Simulation summary

Co2Pt9Cu [P4/mmm]; r2SCAN+SOC; magnetic anisotropy constant K: 0.19 MJ/m³; magneto-crystalline anisotropy energy E_MCA: 0.10 meV per magnetic atom